Computed values

* hydroxylated α-cristobalite SiO₂(101) (4.9 OH/nm², single silanols), etch step H(g) → H (on the site's own Si), with the surface's Si-C parted (the first reaction of H• near the Si-O back bond of (*CH2)2(*O)SiF; CH2 in place of two of the site's O neighbours), supercell cross-section 1.63 nm²: r2SCAN+rVV10 highest occupied level of the slab (before the step, relative to vacuum) -7.67 eV, lowest unoccupied level of the slab (before the step, relative to vacuum) -1.38 eV, change in the cell's outward dipole (at the transition state, from the surface before the step) -0.07 e Å